First-principles data

compound	space group	system	functional	remark	result
YSc$_2$Te$_4$(001) slab	C2/m	12.8 Å film	r2SCAN+SOC	-	workfunction 4.70 eV
Zr3O	P6322	-	BEEF-vdW	-	average DOS within approximately ±0.2 eV of the Fermi level 0.714 states/eV per atom
Sn$_2$Ge$_3$	C2/m	neutral Ge vacancy defect (VGe) (site 3 of 3), 30-atom cell, Ge-rich	HSE06	doubtful: it includes the strain energy of another functional's geometry	defect formation enthalpy ΔH$_f$ 1.99 eV
ScAuGa	P$\bar{6}$m2	Hg-on-Ga substitution (HgGa), 1 in 12	GAM	doubtful: it includes the strain energy of another functional's geometry	substitution energy E$_{sub}$ 1.39 eV
Ta$_8$Nb(110) slab	I4/mmm	7.0 Å film	r²SCAN	-	workfunction 4.89 eV
Zr$_4$SnC$_2$Se	P$\bar{6}$m2	neutral antisite Se on the C sublattice (SeC), 32-atom cell	HSE06	doubtful	average DOS within approximately ±0.4 eV of the Fermi level 0.258 states/eV per atom
TaW$_3$Mo$_4$	Pmmm	neutral W vacancy defect (VW) (site 1 of 2), 32-atom cell, from the pure elements	r2SCAN+SOC	-	defect formation enthalpy ΔH$_f$ 3.88 eV
CoPt$_5$	Amm2	Ni-on-Pt substitution (NiPt) (site 3 of 5), 1 in 30	PBEsol+DMFT	-	largest local d moment surviving at long times in the paramagnet 1.743 μ_B; highest instantaneous on-site magnetic moment of the d electrons 1.980 μ_B